DFT results

[r2SCAN meta-GGA] Co at the Σ13 (510)[001] symmetric tilt grain boundary in fcc Cu, substituting on the most open Cu site, one solute atom per 0.98 nm² (remark: this method missed its lab check): ΔE_seg (bulk Cu substitutional reference, negative = exothermic segregation) = -0.12 eV